Simulation summary

InZn5Rh4La2 (Cmmm); PET-OMat-S (machine-learned potential) (remark: doubtful: the cell and its end members may not have kept one structure); mixing energy relative to LaRh2Zn3 and LaRh2In3 in the P6/mmm structure: 4.650 meV atom⁻¹
CuIrBa2 (R3m), +1.5% (0001) biaxial strain; PBEsol; average volume per atom: 34 Å3/atom